Calculated properties

interstitial hydrogen in amorphous indium gallium zinc oxide (In:Ga:Zn = 2:1:2) (averaged over sites) was studied in HISS (remark: a learned potential made the glass; leaves out levels buried in the valence band, so may be too shallow), where its Kohn-Sham eigenvalue of the occupied H state minus E_CBM (q = -1) equals -2.62 eV.